Calculated properties

Calculations on an O atom (neighbours Ga at 2.03 Å (which has 4 O), Zn at 2.04 Å (4 O), In at 2.09 Å (6 O), Zn at 2.11 Å (4 O); 3.61 Å from the defect) at interstitial H (charge -1; as H on metal; nearest metals Zn at 1.7 Å, In at 2.1 Å, Zn at 2.9 Å, Ga at 3.0 Å and In at 3.2 Å) in InGaZnO4 with an amorphous structure with LAK ΔSCF on r2SCAN geometries (remark: not checked against measurements; a learned potential made the glass; usually not the lowest form at this charge; includes a lasting rearrangement of the glass; without the cell's charged background, about 0.2 eV higher per unit of positive charge) yield a ΔEB(O 1s) with respect to the pristine-film O average of 0.84 eV.